* B-type Sc2O3 (space group C2/m): r2SCAN strongest infrared line 327 cm-1, strongest infrared line's intensity 1359 km/mol, total infrared intensity 5498 km/mol, highest polar longitudinal frequency 739 cm-1
* monoclinic VCrCa2O6 (space group P21/c): r²SCAN+U and HSE06 strongest infrared line 270 cm-1, strongest infrared line's intensity 3844 km/mol, total infrared intensity 18425 km/mol, highest polar longitudinal frequency 794 cm-1
* hexagonal Sn3Zn2O8 (space group P63mc): r2SCAN strongest infrared line 443 cm-1, strongest infrared line's intensity 2534 km/mol, total infrared intensity 7855 km/mol, highest polar longitudinal frequency 670 cm-1
* FeRuO4 (space group P21/c): r²SCAN+U and HSE06 strongest infrared line 546 cm-1, strongest infrared line's intensity 2673 km/mol, total infrared intensity 13347 km/mol, highest polar longitudinal frequency 781 cm-1
* triclinic C4H6CdClN2O4P (space group P-1): r²SCAN+rVV10 and r²SCAN strongest infrared line 2456 cm-1, strongest infrared line's intensity 4166 km/mol, total infrared intensity 11935 km/mol, highest polar longitudinal frequency 3497 cm-1
* Cs2Pd3USe6 (space group Fmmm): PBEsol+U strongest infrared line 163 cm-1, strongest infrared line's intensity 153 km/mol, total infrared intensity 730 km/mol, highest polar longitudinal frequency 257 cm-1
* KYO2 (space group R-3m): r2SCAN strongest infrared line 260 cm-1, strongest infrared line's intensity 2009 km/mol, total infrared intensity 2595 km/mol, highest polar longitudinal frequency 543 cm-1
* monoclinic AlSr2GeP (space group P21/m): r²SCAN+rVV10 and r²SCAN strongest infrared line 287 cm-1, strongest infrared line's intensity 862 km/mol, total infrared intensity 2540 km/mol, highest polar longitudinal frequency 482 cm-1
* cotunnite-type strontium hydride (space group Pnma): r2SCAN strongest infrared line 571 cm-1, strongest infrared line's intensity 1577 km/mol, total infrared intensity 5976 km/mol, highest polar longitudinal frequency 1118 cm-1
* orthorhombic Na2Ge2S5 (space group Cmcm): r2SCAN strongest infrared line 392 cm-1, strongest infrared line's intensity 229 km/mol, total infrared intensity 1891 km/mol, highest polar longitudinal frequency 460 cm-1
* rhombohedral CuSiAsS (space group R3m): r2SCAN strongest infrared line 369 cm-1, strongest infrared line's intensity 417 km/mol, total infrared intensity 811 km/mol, highest polar longitudinal frequency 578 cm-1
* cubic potassium antimonide (space group Fm-3m): r²SCAN+rVV10 and r²SCAN strongest infrared line 66 cm-1, strongest infrared line's intensity 298 km/mol, total infrared intensity 386 km/mol, highest polar longitudinal frequency 132 cm-1
* Zn(OH)2 (space group P212121): r2SCAN strongest infrared line 3308 cm-1, strongest infrared line's intensity 1258 km/mol, total infrared intensity 4117 km/mol, highest polar longitudinal frequency 3444 cm-1
* orthorhombic SrBa3Te4 (space group Cmmm): r²SCAN+rVV10 and r²SCAN strongest infrared line 101 cm-1, strongest infrared line's intensity 289 km/mol, total infrared intensity 1164 km/mol, highest polar longitudinal frequency 148 cm-1
* YCo(CN)6 (space group P63/mmc): r2SCAN strongest infrared line 2213 cm-1, strongest infrared line's intensity 2266 km/mol, total infrared intensity 5019 km/mol, highest polar longitudinal frequency 2232 cm-1
* rhombohedral BiCaO3 (space group R3): r2SCAN strongest infrared line 241 cm-1, strongest infrared line's intensity 849 km/mol, total infrared intensity 4030 km/mol, highest polar longitudinal frequency 594 cm-1
* orthorhombic BiAgOF2 (space group Cmcm): r2SCAN strongest infrared line 122 cm-1, strongest infrared line's intensity 602 km/mol, total infrared intensity 2191 km/mol, highest polar longitudinal frequency 511 cm-1
* cubic Zn3CdS4 (space group P-43m): r2SCAN strongest infrared line 259 cm-1, strongest infrared line's intensity 2184 km/mol, total infrared intensity 2204 km/mol, highest polar longitudinal frequency 329 cm-1
* MgV2Se4 (space group C2/m): r²SCAN and PBEsol+U strongest infrared line 257 cm-1, strongest infrared line's intensity 546 km/mol, total infrared intensity 1224 km/mol, highest polar longitudinal frequency 321 cm-1
* tetragonal CdMgS2 (space group I-42d): r2SCAN strongest infrared line 320 cm-1, strongest infrared line's intensity 332 km/mol, total infrared intensity 1302 km/mol, highest polar longitudinal frequency 395 cm-1
* tetragonal Sn2Ni2SrO7 (space group I4/mmm): r²SCAN+U and HSE06 strongest infrared line 432 cm-1, strongest infrared line's intensity 1974 km/mol, total infrared intensity 8167 km/mol, highest polar longitudinal frequency 854 cm-1
* rhombohedral W2Zn2SrBa3O12 (space group R3m): r2SCAN strongest infrared line 295 cm-1, strongest infrared line's intensity 4534 km/mol, total infrared intensity 20866 km/mol, highest polar longitudinal frequency 828 cm-1
* orthorhombic MgY2S4 (space group Cmc21): r2SCAN strongest infrared line 210 cm-1, strongest infrared line's intensity 966 km/mol, total infrared intensity 4107 km/mol, highest polar longitudinal frequency 369 cm-1
* monoclinic WCaSrBaO6 (space group Cm): r2SCAN strongest infrared line 567 cm-1, strongest infrared line's intensity 1319 km/mol, total infrared intensity 10268 km/mol, highest polar longitudinal frequency 825 cm-1